SbGaSe₂Te, 2D sheet by PBE+D3(BJ) (remark: doubtful) => CBM depth below vacuum 4.29 eV
Li2TaNbO6 [R-3], (11-20) surface, 7.7 Å film by DFT (PBE) => CBM depth below vacuum 4.21 eV
wurtzite GaSb [P63mc], (11-20) surface, 12.9 Å film by HSE06@PBE => CBM depth below vacuum 3.71 eV; vs measured: GaSb (F-43m): electron affinity 4.06 eV (approximate value)
ordered Ga₁.₅Al₁.₅As₁.₅Sb₀.₅Bi [Cm], (010) surface, 6.4 Å film by DFT-LDA => CBM depth below vacuum 4.76 eV
ordered Ga₀.₅Al₀.₅Bi [P3m1], (112̄0) surface, 4.5 Å film by DFT (PBEsol) => CBM depth below vacuum 3.63 eV
LiBiSeTe [Pmn21], (100) surface, 6.7 Å film by HSE06@PBE => CBM depth below vacuum 4.11 eV
ordered Sn₀.₅Ge₀.₅O₂ [P2₁/c], (010) surface, 4.9 Å film by DFT (PBE) => CBM depth below vacuum 6.17 eV
ordered Sc₀.₈Ga₀.₂N [C2/m], (110) surface, 8.9 Å film by DFT (PBEsol) => CBM depth below vacuum 2.72 eV
ordered MgS₀.₅Se₀.₂₅Te₀.₂₅ [P3m1], (112̄0) surface, 10.5 Å film by DFT (PBEsol) => CBM depth below vacuum 3.33 eV
monoclinic InGaO3 [C2/m], (001) surface, 11.8 Å film by DFT (PBE) => CBM depth below vacuum 5.97 eV
InSbTe₃, 2D sheet by DFT (PBEsol) (remark: doubtful) => CBM depth below vacuum 4.95 eV
In₃PAsSb [Imm2], (100) surface, 6.5 Å film by HSE06 hybrid DFT => CBM depth below vacuum 4.43 eV
ordered InSe₀.₅S₀.₅ [R3m], 2D sheet, 2 layers by PBE+D3(BJ) (remark: doubtful) => CBM depth below vacuum 4.86 eV
ordered Cd₀.₅Hg₀.₅Se [P3m1], (112̄0) surface, 4.4 Å film by PBE+D3(BJ) => CBM depth below vacuum 3.98 eV
GeSi₂ [P3m1], (112̄0) surface, 3.9 Å film, hydrogen-capped by HSE06 hybrid DFT => CBM depth below vacuum 2.62 eV
wurtzite gallium(III) phosphide, (112̄0) surface, 9.7 Å film by revPBE => CBM depth below vacuum 3.79 eV; vs measured: GaP (zincblende, F-43m): electron affinity 3.8 eV (298 K)
In2AlAs2Sb [Imm2], (010) surface, 8.6 Å film by DFT (PBE) => CBM depth below vacuum 3.74 eV
ordered ZnS₀.₅Se₀.₅ [P3m1], (112̄0) surface, 5.8 Å film by HSE06@PBE => CBM depth below vacuum 3.17 eV
Janus PtSSe [P3m1], sheet, 3 layers by r2SCAN meta-GGA (remark: doubtful) => CBM depth below vacuum 5.77 eV
TiSSe [P6₃mc], 2D sheet, 2 layers by PBE+D3(BJ) (remark: doubtful) => CBM depth below vacuum 5.71 eV
1T-hafnium diselenide, 2D sheet, 3 layers by DFT-LDA => CBM depth below vacuum 5.35 eV
titania-B, (001) surface, 19.0 Å film by DFT-LDA => CBM depth below vacuum 4.91 eV; vs measured: TiO2 (rutile, P42/mnm): electron affinity 3.9 eV (approximate)
MgSbS₃, 2D sheet by revPBE+D3(BJ) => CBM depth below vacuum 5.17 eV
Li₂ZnSi₃ [P3m1], (112̄0) surface, 4.1 Å film by DFT (PBEsol) => CBM depth below vacuum 3.79 eV
CdZnSeTe [P3m1], (11-20) surface, 4.4 Å film by HSE06@PBE => CBM depth below vacuum 3.25 eV
AlBP₂ [P3m1], (112̄0) surface, 7.0 Å film by DFT (PBE) => CBM depth below vacuum 4.07 eV
Pb₃S₂Se [C2/m], (100) surface, 19.3 Å film by DFT (PBE) => CBM depth below vacuum 4.02 eV
KSbS₂ [C2/c], (001) surface, 11.7 Å film by DFT-LDA => CBM depth below vacuum 3.84 eV
CaMg₂I₆ [C2/m], 2D sheet, 1 layer by DFT-LDA => CBM depth below vacuum 3.29 eV
PbCdTe₂ [R3̄m], (112̄0) surface, 4.5 Å film by DFT (PBE) => CBM depth below vacuum 3.88 eV
RbAuS [Cmcm], (100) surface, 16.5 Å film by DFT (PBEsol) => CBM depth below vacuum 2.40 eV
BiSbSe₃ [C2/m], 2D sheet, 2 layers by HSE06 hybrid DFT => CBM depth below vacuum 4.81 eV